Calculations on C on O's site in a stack of monoclinic HfO2(010) between TiN(001) electrodes with 3.7 more O per nm² (9.9 Å from the electrode's outer plane at interface 1, in the monoclinic HfO2, at a site bonded to 3 Hf, 9.4×10¹³ per cm²) with HSE06 (remark: one site in one model; another charge is nearly as low) yield an equilibrium defect charge state at the electrode's Fermi level of -1 e, a number of electrons transferred from the defect to the electrode (Bader) of -0.43, a minimum bond length at the C atom (C–Hf bond) of 2.070 Å and a Bader charge on C of -1.50 e.

Calculations on Cl at the position of one O atom in amorphous Al₂O₃ between Ru(0001) electrodes (8.4 Å from the electrode's outer plane at interface 1, in the amorphous Al2O3, at a site bonded to 3 Al, 10.5×10¹³ per cm²) with LAK (remark: one site in one model; includes another atom's leaving its site) yield an equilibrium defect charge state at the electrode's Fermi level of 1 e, a number of electrons transferred from the defect to the electrode (Bader) of 0.35 and a Bader charge on Cl of -0.87 e.